r2SCAN run on MnNiSe2O8 in P-3m1 (remark: not the ground state; doubtful) finished: hole mass (harmonic mean over directions) = 3.444 m_e
EAM (force field) run on MoW9Ta2 in No. 164, +1.6% equibiaxial strain in (11-20) finished: volume = 16 Å³/atom
SevenNet-l3i5+D3(BJ) (machine-learned potential) run on CrNiNa2F7 in No. 74, -0.5% equibiaxial strain in (001) finished: energy relative to the unstrained cell = 0.278 meV/atom, mean in-plane stress, positive in tension = -0.708 GPa
r2SCAN run on MgLa2GeO6 in R-3, -3% biaxial strain in the (0001) plane (remark: doubtful: two programs disagree under PBEsol) finished: energy relative to the unstrained cell = 25.96 meV/atom
optPBE-vdW run on Lu6TaO12 in R-3, -2% biaxial strain in the (0001) plane finished: density of states within about 0.4 eV of the Fermi level = 0.452 states/eV per atom
PBEsol run on Y2AuAg3 in P4mm finished: volume = 20 Å³/atom
r2SCAN run on Cu2InCd3Mg2 in No. 21, constrained to the Mg2Cd3AgCu2 lattice finished: mean distance to the nearest neighbour = 2.880 Å, mean distance from the In site to its 12 nearest neighbours = 2.911 Å
r²SCAN+D4 run on Sb4N6O in No. 58 finished: lowest optical phonon at the zone centre (negative if imaginary) = -28.54 cm⁻¹, mean electronic relative permittivity = 4.449, long-wavelength refractive index (mean over directions) = 2.109
rev-vdW-DF2 run on CuSiS2Se in No. 12, +3.6% equibiaxial strain in (001) finished: density of states within about 0.2 eV of the Fermi level = 0.622 states/eV per atom, energy relative to the unstrained cell = 12.75 meV/atom, mean in-plane stress, positive in tension = 2.643 GPa
LDA run on Ga2In3Na3N6 in No. 174 finished: density of states within about 0.4 eV of the Fermi level = 0.473 states/eV per atom
PET-OMAD-S (machine-learned potential) run on Ga2Al4AsP5 in P3m1 finished: lowest optical phonon at the zone centre (negative if imaginary) = 47.38 cm⁻¹
r2SCAN run on bcc elemental silver, 7.5 GPa finished: lattice constant a = 3.200 Å, density = 10.93 g/cm³, mean distance to the nearest neighbour = 2.771 Å, shortest distance from Ag to its first shell of neighbours = 2.771 Å, longest distance from Ag to its first shell of neighbours = 2.771 Å, change in volume = -6.051 %; vs experiment: Ag (Fm-3m) at ambient pressure: density = 10524 kg/m³, or 10.524 g/cm³ (298 K, 99.9% Ag)